Computed values

Q: What does MACE-MPA-0 (machine-learned potential) give for nickel at the iron position (Ni_Fe) (next to 8 Fe) in Fe5Al [C2/m, #12] (1 in 20)?
A: The substitution energy is 0.30 eV.

Q: What does vdW-DF-cx give for Fe substituting for In in La3InO6 [Cmc21] (1 in 4) (remark: doubtful: it includes the strain energy of another functional's geometry)?
A: The substitution energy is 0.26 eV.

Q: What does DFT (r2SCAN) give for a substitutional germanium impurity (Ge_Ir) in Ir (1 in 27)?
A: The substitution energy is 0.68 eV.

Q: What does MS1 give for tellurium at the bromine position (Te_Br) in Rb2PdI2Br4 [I4/mmm, #139] (1 in 16) (remark: doubtful: it includes the strain energy of another functional's geometry)?
A: The substitution energy is 1.34 eV.

Task: estimate the r2SCAN+rVV10 result for S substituting for As (site 4 of 5) in In3GaAs4 [Amm2] (1 in 16) (remark: doubtful: it includes the strain energy of another functional's geometry).
Answer: substitution energy -0.04 eV

Q: What does DFT-PBEsol give for Te substituting for Cu in stannite Cu2ZnGeSe4 [I-42m] (1 in 10)?
A: The substitution energy is 2.30 eV.

Task: estimate the DFT (r2SCAN) result for tin at the aluminum position (Sn_Al) (next to 9 Al and 3 Cr) in Cr5Al8 [R3m, #160] (1 in 16) (remark: doubtful: it includes the strain energy of another functional's geometry).
Answer: substitution energy 2.12 eV

Q: What does r2SCAN+SOC give for aluminum at the silicon position (Al_Si) (next to 2 Ni) in HfPt2NiSi4 [Pm, #6] (1 in 16) (remark: doubtful: it includes the strain energy of another functional's geometry)?
A: The substitution energy is -0.39 eV.

Task: estimate the OFR2 result for indium at the tin position (In_Sn) (9-fold site) in Sr3Ga2Sn3 [P2_1/m, #11] (1 in 12) (remark: doubtful: it includes the strain energy of another functional's geometry).
Answer: substitution energy 0.30 eV

Q: What does DFT (r2SCAN) give for iron at the iridium position (Fe_Ir) in Mo2Ir3Rh3 [P-6m2, #187] (1 in 9)?
A: The substitution energy is 0.62 eV.

Task: estimate the rev-vdW-DF2 result for silver at the ruthenium position (Ag_Ru) in RuAl2 [I4/mmm, #139] (1 in 16) (remark: doubtful: it includes the strain energy of another functional's geometry).
Answer: substitution energy 2.41 eV

Q: What does AM05 give for bromine at the sulfur position (Br_S) (site 2 of 2) in ordered CdS0.75Se0.25 [C2/m, #12] (1 in 12) (remark: doubtful: it includes the strain energy of another functional's geometry)?
A: The substitution energy is -0.47 eV.

Task: estimate the hybrid DFT (HSE06) result for sulfur at the phosphorus position (S_P) in Ga4Al2N5P [Cm, #8] (1 in 6) (remark: doubtful: it includes the strain energy of another functional's geometry).
Answer: substitution energy -0.07 eV

Q: What does PET-MAD-S 1.6 (machine-learned potential) give for rubidium at the francium position (Rb_Fr) in FrNa2Cu3P2 [R-3m, #166] (1 in 4)?
A: The substitution energy is 0.09 eV.

Task: estimate the vdW-DF3-opt1 result for Li substituting for Mg (next to 12 Mg) in Mg14CuBi [P-6m2] (1 in 28) (remark: doubtful: it includes the strain energy of another functional's geometry).
Answer: substitution energy -0.21 eV

Q: What does PET-OMat-S (machine-learned potential) give for beryllium at the zinc position (Be_Zn) in ZnTe [P6_422, #181] (1 in 12)?
A: The substitution energy is 0.50 eV.

Q: What does hybrid DFT (HSE06) give for chlorine at the sulfur position (Cl_S) (2-fold site) in a sheet of Sn2S3 (1 in 18) (remark: doubtful: it includes the strain energy of another functional's geometry)?
A: The substitution energy is -0.25 eV.

Q: What does PET-OMat-S (machine-learned potential) give for bismuth at the selenium position (Bi_Se) in MgAgSe2O6 [C2/m, #12] (1 in 6)?
A: The substitution energy is 0.95 eV.

Task: estimate the hybrid DFT (HSE06) result for indium at the tin position (In_Sn) in PtNi5Sn2 [I4/mmm, #139] (1 in 8) (remark: doubtful: it includes the strain energy of another functional's geometry).
Answer: substitution energy 0.50 eV

Task: estimate the MS0 result for antimony at the arsenic position (Sb_As) in BaTaRuAs2 [I-4m2, #119] (1 in 10) (remark: doubtful: it includes the strain energy of another functional's geometry).
Answer: substitution energy 0.95 eV

Task: estimate the r2SCAN+SOC result for Zr substituting for Ti (site 2 of 2) in Ti2MoAl5 [P4/mmm] (1 in 8).
Answer: substitution energy 0.17 eV

Task: estimate the DFT (r2SCAN) result for niobium at the molybdenum position (Nb_Mo) in Na3MoCl6 [P-31c, #163] (1 in 4) (remark: doubtful: the run may have ended in a false, metastable or unconverged electronic or spin state).
Answer: substitution energy -0.79 eV

Task: estimate the DFT-PBEsol result for germanium at the aluminum position (Ge_Al) in AlNbO4 [I4_1md, #109] (1 in 6) (remark: doubtful).
Answer: substitution energy 4.30 eV

Q: What does DFT (r2SCAN) give for zinc at the silver position (Zn_Ag) in Ag2GaAl4 [R-3m, #166] (1 in 8)?
A: The substitution energy is 0.27 eV.